DFT results

## monoclinic ordered Ta$_{0.5}$Nb$_{0.5}$O$_2$ (P2$_1$/c), under biaxial strain of +3.6% in the (100) plane
r2SCAN results
density of states within about 0.4 eV of the Fermi level: 0.376 states/eV per atom
mean in-plane stress, positive in tension: 14.64 GPa

## trigonal ordered SnS$_{0.25}$Te$_{1.75}$ (P3m1), fixed Mo$_4$STe$_7$ cell
LDA results
density of states within about 0.4 eV of the Fermi level: 0.633 states/eV per atom

## cubic OsSe$_2$ (Pa-3), under biaxial strain of -3.6% in the (001) plane
PBE results
density of states within about 0.4 eV of the Fermi level: 0.079 states/eV per atom

## tetragonal Ba$_3$Nb$_2$SnO$_9$ (P4/mmm)
PBEsol results
density of states within about 0.4 eV of the Fermi level: 0.193 states/eV per atom

## orthorhombic NaYIr$_5$Ag$_5$ (Cmm2), at 3 gigapascals
PBEsol results
density of states within about 0.4 eV of the Fermi level: 0.625 states/eV per atom

## hexagonal NbSiC$_2$ (P6$_3$mc)
PBE results
density of states within about 0.4 eV of the Fermi level: 0.373 states/eV per atom

## rhombohedral InBSb$_2$ (R3)
LDA results
density of states within about 0.4 eV of the Fermi level: 0.407 states/eV per atom

## monoclinic ordered CoGe$_{0.25}$Si$_{0.75}$ (P2$_1$), fixed Pt$_4$GeSi$_3$ cell
PBEsol results
density of states within about 0.4 eV of the Fermi level: 1.041 states/eV per atom

## Ag2CoSn (Pm), spins alternating (010) planes
WC results
density of states within about 0.4 eV of the Fermi level: 0.754 states/eV per atom
largest spin moment on one atom: 1.416 μB

## LaIr3 (R-3m)
r2SCAN results
density of states within about 0.4 eV of the Fermi level: 0.821 states/eV per atom

## rhombohedral TiNb$_3$Ru$_8$Al$_4$ (R-3m), (0001) plane strained biaxially by +2.4%, remaining dimensions unchanged
MS2 results
density of states within about 0.4 eV of the Fermi level: 0.267 states/eV per atom
energy relative to the unstrained cell: 27.53 meV/atom
mean in-plane stress, positive in tension: 12.17 GPa

## MnCoS (F-43m)
PBEsol results
density of states within about 0.4 eV of the Fermi level: 0.643 states/eV per atom
spin polarisation near the Fermi level: 93.38 %
largest spin moment on one atom: 3.297 μB

## tetragonal Ti$_7$C$_3$N$_4$ (I4mm)
optB88-vdW results
density of states within about 0.4 eV of the Fermi level: 0.323 states/eV per atom

## SnGeSe4 (P21/c), +0.8% uniaxial strain along [010]
PW91 results
remark: doubtful
density of states within about 0.4 eV of the Fermi level: 0.211 states/eV per atom

## ZrMn$_2$ Laves phase, FM ordering
vdW-DF-cx results
density of states within about 0.4 eV of the Fermi level: 1.301 states/eV per atom
spin polarisation near the Fermi level: 12.12 %
largest spin moment on one atom: 0.859 μB

## monoclinic SnSi$_5$C$_2$Ge$_4$ (Cm)
GFN1-xTB (tight binding) results
density of states within about 0.4 eV of the Fermi level: 0.091 states/eV per atom
shear modulus (Hill average): 44.97 GPa
Young's modulus (Hill average): 116.0 GPa
Poisson's ratio (Hill average): 0.290
Vickers hardness (empirical estimate): 6.790 GPa
longitudinal speed of sound in a polycrystal: 6.028 km/s

## monoclinic Si$_8$C$_7$Ge (Pm), +2.25% uniaxial deformation along [001], cell otherwise fixed
r2SCAN results
density of states within about 0.4 eV of the Fermi level: 0.078 states/eV per atom

## cubic V$_2$C (Fd-3m)
LDA results
density of states within about 0.4 eV of the Fermi level: 0.914 states/eV per atom

## trigonal Ti$_8$Al$_4$CN$_3$ (P-3m1), under biaxial strain of +1% in the (0001) plane
r2SCAN results
density of states within about 0.4 eV of the Fermi level: 0.427 states/eV per atom
energy relative to the unstrained cell: 2.601 meV/atom
mean in-plane stress, positive in tension: 3.249 GPa

## WTi3SSe7 (P3m1), on the lattice of WMo3SSe7
LDA+SOC results
density of states within about 0.4 eV of the Fermi level: 0.480 states/eV per atom

## monoclinic Co$_6$HfZr$_2$Si$_6$ (C2/m)
PBEsol results
density of states within about 0.4 eV of the Fermi level: 0.567 states/eV per atom

## hexagonal KCo$_2$In$_9$ (P6/mmm), under biaxial strain of -3% in the (10-10) plane
AM05 results
density of states within about 0.4 eV of the Fermi level: 0.319 states/eV per atom

## monoclinic Hf$_3$VO$_8$ (C2/m), +3% uniaxial deformation along [010], cell otherwise fixed
PBEsol results
remark: doubtful
density of states within about 0.4 eV of the Fermi level: 0.263 states/eV per atom
spin polarisation near the Fermi level: 98.75 %
energy relative to the unstrained cell: 13.41 meV/atom

## Hf8C5 (R-3m)
PBE results
density of states within about 0.4 eV of the Fermi level: 0.402 states/eV per atom

## ScBa2Cu3O7 (Pmmm)
r2SCAN results
remark: doubtful
density of states within about 0.4 eV of the Fermi level: 0.220 states/eV per atom

## trigonal Sn$_5$Pb$_7$Si$_4$ (P3m1)
LDA results
density of states within about 0.4 eV of the Fermi level: 0.194 states/eV per atom

## hexagonal FeCoSn$_2$ (P6/mmm)
LDA results
density of states within about 0.4 eV of the Fermi level: 0.911 states/eV per atom
spin polarisation near the Fermi level: -23.21 %
largest spin moment on one atom: 1.560 μB

## hexagonal CuSe, (0001) plane strained biaxially by +2.4%, remaining dimensions unchanged
LDA results
density of states within about 0.4 eV of the Fermi level: 0.357 states/eV per atom
energy relative to the unstrained cell: 15.37 meV/atom
mean in-plane stress, positive in tension: 5.168 GPa

## WMoN2 (Imm2), +2.4% uniaxial strain along [010], other dimensions held
PBEsol results
density of states within about 0.4 eV of the Fermi level: 0.568 states/eV per atom

## trigonal Mo3 Re1 S5 Se3 (P3m1, trigonal), +1.6% (0001) biaxial strain
r2SCAN+rVV10 results
density of states within about 0.4 eV of the Fermi level: 0.186 states/eV per atom
spin polarisation near the Fermi level: 38.31 %
largest spin moment on one atom: 0.511 μB

## orthorhombic HfFe$_6$Ga$_6$ (Immm), under biaxial strain of +1.5% in the (001) plane
LAK results
density of states within about 0.4 eV of the Fermi level: 0.374 states/eV per atom
spin polarisation near the Fermi level: 5.36 %
largest spin moment on one atom: 2.561 μB

## orthorhombic TiVO$_4$ (Pmn2$_1$)
PBEsol results
density of states within about 0.4 eV of the Fermi level: 0.310 states/eV per atom
spin polarisation near the Fermi level: 90.15 %
largest spin moment on one atom: 0.768 μB